Simulation summary

Calculations on W substituting for Al in TiAl$_{3}$ (space group I4/mmm) (Al 4d site, D0_22 structure) with RPBE (remark: not checked against measurements) yield a defect formation energy relative to the lowest-energy W site at the Al-rich limit where a native defect becomes spontaneous of 2.79 eV, a defect formation energy relative to the lowest-energy W site at the Ti-rich limit where a native defect becomes spontaneous of 0.39 eV and a formation energy relative to the most stable W site, at the midpoint of the chemical potential range of 1.59 eV.
Calculations on the cleavage of the Ge–Ge bond in Ge(GeH$_{3}$)F$_{2}$-GeH$_{3}$ (Ge cluster model) by F⁻ in aqueous solution (associative attack at 1 molar etchant, with 3 more water molecules included explicitly) with LC-ωPBE-D3(BJ)/SMD//B3LYP-D4 (remark: this method missed its lab check; no saddle was found, so a constrained structure stands in for it) yield a first transition-state free energy referenced to the reactants at infinite separation (germanium–fluorine bond formation, 25 °C) of 36.1 kJ mol⁻¹.
Calculations on the antipolar Pbca phase of HfO$_{2}$ with 6.25% Si substitution on the cation sublattice (ε$_{xx}$ = ε$_{yy}$ = -2% referred to the polar phase's (001) plane, this phase's own lowest-energy orientation, one SQS realization, Hf$_{30}$Si$_{2}$O$_{64}$) with DFT-LDA (remark: not checked against measurements) yield a smallest pseudocubic lattice constant of 4.849 Å, an intermediate pseudocubic lattice parameter of 5.040 Å and a length of the longest pseudocubic cell edge of 5.103 Å.
Calculations on Co substituting for C in 3C-SiC (space group F$\bar{4}$3m) (+1 charge state, Co relaxes to an interstitial-like position next to the vacated site, phonon scattering by free carriers not included) with PBEsol (partly with r2SCAN force constants) + T-matrix and Boltzmann transport (remark: the same calculation in r2SCAN missed its lab check on dopants that give free carriers; the defect's scattering is probably a little low; may not be converged in the phonon mesh; from a small supercell, whose images affect the defect strongly; rough, as a distortion around the defect is nearly unstable) yield a defect concentration for a 10% reduction in lattice thermal conductivity at room temperature of 1.8e+18 cm^-3 and a defect concentration for a 50% reduction in lattice thermal conductivity at room temperature of 2.5e+19 cm^-3.
Calculations on Ti(N(CH3)2)N adsorbed on N/Ti-terminated TiN(100) with rev-vdW-DF2 yield a nearest surface N distance from adsorbate Ti of 1.97 Å, a nearest-neighbour distance from adsorbate Ti to surface Ti of 2.76 Å, a nearest surface Ti distance from adsorbate N of 1.91 Å, a longest titanium-nitrogen bond length in the adsorbate of 2.04 Å and a longest carbon-nitrogen bond length in the adsorbate of 1.47 Å.
Calculations on oxygen vacancy in 2:1:3 amorphous In-Ga-Zn oxide (In:Ga:Zn cation ratio) (model 5 (162 atoms/cell)) with HISS + transition-state theory with r2SCAN prefactors (remark: a learned potential made the glass; not checked against measurements) yield a base-10 logarithm of the defect diffusivity in cm²/s at 100 °C, Fermi energy at the conduction band edge, with trapping at charge 0 of -21.7, a base-10 logarithm of the defect diffusivity in cm²/s at 200 °C, Fermi energy at the conduction band edge, with trapping at charge 0 of -17.6, a base-10 logarithm of the defect diffusivity in cm²/s at 300 °C, Fermi energy at the conduction band edge, with trapping at charge 0 of -15.0 and a base-10 logarithm of the defect diffusivity in cm²/s at 400 °C, Fermi energy at the conduction band edge, with trapping at charge 0 of -13.1.
With ωB97M-V/SMD//B3LYP-D4, we obtain for F⁻-induced scission of the Si-Br bond of the halogen-etched Si model cluster SiH(SiH$_{3}$)$_{2}$-Br in water (associative attack at 1 molar etchant, with 3 more water molecules included explicitly) (remark: this method missed its lab check; no saddle was found, so a constrained structure stands in for it) an electronic energy of transition state 1 (silicon–fluorine bond formation) referenced to the infinitely separated reactants of -28.7 kJ mol⁻¹ and an electronic energy of TS2 (Si-Br bond cleavage) relative to the separated reactants of -78.5 kJ mol⁻¹.
With rev-vdW-DF2, we obtain for transfer of the CH$_{3}$NC(CH$_{3}$)NCH$_{2}$ ligand from adsorbed Ru(CH$_{3}$NC(CH$_{3}$)NCH$_{2}$) to the Ru(10$\bar{1}$5) surface, giving Ru* and CH$_{3}$NC(CH$_{3}$)NCH$_{2}$* (remark: the barrier may be too low, as DFT didn't follow the whole path) a length of the breaking Ru-N bond in the transition state of 2.75 Å, an imaginary frequency of the transition state (magnitude, rigid slab) of 106 cm^-1, a net adsorbate charge at the transition state from Bader analysis of -0.61 e and a ZPE correction to E$_{a}$,fwd of -0.05 eV.
Calculations on a C atom (in C5H8O2; bonded to O and 2 C, and to C of the surface) of reacted acetylacetone (enol) (turned into C6H11O2 (with CH3 from the slab, on Si)) on α-cristobalite SiO$_{2}$(101) surface with 2.4 OSi(CH3)3 and 2.4 OH groups per nm² (adsorbed at a surface density of 0.61 × 10¹⁴ per cm²) with r2SCAN on r2SCAN+rVV10 geometries (remark: one of several forms of this termination; other products may be lower) yield a Bader effective charge of carbon in the ground state of 0.54 e, a Bader charge of C with the core hole (hole charge included) of -0.56 e and a change in adsorbate Bader electron population from the ground state to the core-hole state (overestimates electron transfer) of 0.60.
With DD-RSH-CAM, we obtain for Rh on Ga's site in ZnInGaO4 (space group R3m) a shortest Rh–O bond length, q = -1 of 2.03 Å and a Rh displacement from the ideal lattice site, charge state -1 of 0.16 Å.
Calculations on the gas-phase reaction SbI3 → SbI2 + I with r2SCAN-D4//PBE0-D3(BJ) yield a bond strength as the dissociation enthalpy at T = 298 K of 196.9 kJ mol⁻¹.
With PBE0-D3(BJ), we obtain for the gas-phase reaction Ti(nPr)Cl3 → TiCl3 + nPr a bond strength as the dissociation enthalpy at T = 298 K of 201.1 kJ mol⁻¹ and a ΔS(298 K, 1 bar) for the reaction of 183 J/(mol K).
With harmonic transition-state theory on r2SCAN+rVV10//rev-vdW-DF2, we obtain for *Mo(NH$_{2}$)Br$_{3}$ → *Mo(HBr)(NH)Br$_{2}$ on β-Mo$_{2}$N(001) (Mo/N termination) (remark: the same calculation in rev-vdW-DF2 missed its lab check on barriers) a log10 of the reverse rate coefficient in s⁻¹ at 300 °C of 7.3.
Calculations on Ca-Hf co-doped wurtzite AlN with 16.7% Ca and 16.7% Hf on the cation sites (film orientation (0001), -2% biaxial strain, Al$_{32}$Ca$_{8}$Hf$_{8}$N$_{48}$ simulation cell, one quasi-random structure) with DFT-LDA (remark: not checked against measurements) yield a clamped static relative permittivity perpendicular to the c axis of 10.02 and a c-axis static dielectric constant, strain-clamped of 12.00.
Calculations on Zr substituting for In in bixbyite In$_{2}$O$_{3}$ (space group Ia$\bar{3}$) (24d Wyckoff site with 6 oxygen neighbors, average site–O distance 2.19 Å) with DD-RSH-CAM (remark: a further charge may be stable; this method missed its lab check) yield a maximum stable charge state, q$_{max}$ of 1 e and a minimum stable charge state of 0.00 e.
With HISS, we obtain for Be on C's site in C (space group Fd-3m) (net spin 3 μB at charge +1 and 2 μB at charge 0) (remark: the spin is unsure; such values missed their lab check) an energy released on relaxing charge state +1 from the equilibrium geometry of charge state 0 to its own of 0.29 eV, a HR factor, q = +1, starting at the q = 0 geometry of 2.8, an effective harmonic phonon energy of the q = +1 potential energy curve in the +1/0 configuration coordinate diagram of 104 meV, an energy released on relaxing charge state 0 from the equilibrium geometry of charge state +1 to its own of 0.36 eV, a HR factor, q = 0, starting at the q = +1 geometry of 2.8 and an effective harmonic phonon energy of the q = 0 potential energy curve in the +1/0 configuration coordinate diagram of 127 meV.
With GGA-PBEsol, we obtain for polar orthorhombic (Pca21) Hf0.5Zr0.5O2 with Mg on 3.12% of the cation sites and compensating vacancies on 1.56% of the O sites ((111) film at +1% biaxial strain, one quasi-random Zr16Hf15MgO63 cell, single domain, axis 1 the long one and 3 along the polarization as counted from fluorite) (remark: not checked against measurements) a piezoelectric constant e$_{33}$ of -1.19 C/m2, a piezoelectric constant e$_{31}$ of -1.67 C/m2, a piezoelectric constant e$_{32}$ of -1.55 C/m2, a piezoelectric constant e$_{15}$ of -0.27 C/m2 and a piezoelectric constant e$_{24}$ of 0.72 C/m2.
Calculations on gaseous ZrCp⁻ (triplet, anion of: (cyclopentadienyl)zirconium) with B2GP-PLYP-D3(BJ)//ωB97X-D3(BJ) yield a ΔE$_{elec}$ (quintet − triplet) of 0.31 eV.
With rev-vdW-DF2, we obtain for an adlayer of dmap on Al-terminated θ-CuAl2(001) (1.83 nm² cell, dmap: 1-dimethylamino-2-propoxide) a work function for an areal density of 2.2 adsorbates per nm² of 2.15 eV, a mean net charge per adsorbate from Bader analysis, coverage 2.2 per nm² of -1.05 e, a work function for an areal density of 2.7 adsorbates per nm² of 2.32 eV, a mean net charge per adsorbate from Bader analysis, coverage 2.7 per nm² of -1.00 e, a work function for an areal density of 3.8 adsorbates per nm² of 2.64 eV and a mean net charge per adsorbate from Bader analysis, coverage 3.8 per nm² of -0.96 e.
Calculations on the etch reaction CuCl2(s) + 2 NH3(g) → CuCl2(NH3)2(g) of CuCl$_{2}$(s) (space group C2/m) with HSE06-D3(BJ)//r2SCAN+rVV10 (remark: only r2SCAN+rVV10 has a lab check's verdict) yield an energy of the overall reaction per atom removed of -0.25 eV.
With HISS, we obtain for H at an interstitial site near the interface between the MoS$_{2}$ monolayer and its amorphous HfO$_{2}$ overlayer (4.3 Å into the amorphous HfO2 from interface 1, bonded to 1 Hf + 1 O at charge +1, bonded to 2 Hf at charge -1, Fermi level at the VBM of monolayer MoS2, against H2 molecules) (remark: one site in one model; its depth differs with its charge; not checked against measurements) an E$_{f}$ (q = -1) of 3.61 eV.
Calculations on anatase TiO$_{2}$ (001) (bulk I41/amd, free-standing slab, 6 cation layers) (2×2 lateral supercell (A = 57 Å²), top and bottom surfaces each carrying 3 H$_{2}$O) with one-shot HSE06 on r2SCAN+rVV10 orbitals and geometries (remark: this method missed its lab check; sensitive to the arrangement of H; the k-mesh can miss a band edge) yield an average bulk-referenced IP of the two surfaces of 7.83 eV.
With PBE0-D3(BJ)/SMD//B3LYP-D4, we obtain for H$_{3}$PO$_{4}$-induced splitting of Si(OH)$_{2}$F-OSi(OH)$_{3}$ (SiO$_{2}$ model cluster) at its Si–O bond under aqueous conditions (associative attack at 1 molar etchant, with 3 more water molecules included explicitly) (remark: this method missed its lab check) a reactant-complex free energy at 25 °C, referenced to the free reactants of 1.8 kJ mol⁻¹, a first transition-state free energy referenced to the reactants at infinite separation (silicon–oxygen bond formation, 25 °C) of 31.0 kJ mol⁻¹, a ΔG for forming the first intermediate, an adduct, from the separate reactants at 25 °C of 22.0 kJ mol⁻¹, a ΔG of TS2 vs. separated reactants (H transfer, 25 °C) of 47.8 kJ mol⁻¹, a second-intermediate free energy referenced to the free reactants (adduct, 25 °C) of 46.1 kJ mol⁻¹ and a free energy of the third transition state (Si-O bond breaking) with respect to the isolated reactants at 25 °C of 52.1 kJ mol⁻¹.
Calculations on Si substituting for Al at the Σ11 (113)[1-10] symmetric tilt grain boundary in L12 Al3Sc (one solute atom per 1.11 nm²) with GGA-PBEsol (remark: not checked against measurements) yield a change in Griffith work of interfacial separation per solute atom (Rice-Wang, negative if embrittling), solute at the energetically preferred site on either fracture surface of -0.45 eV.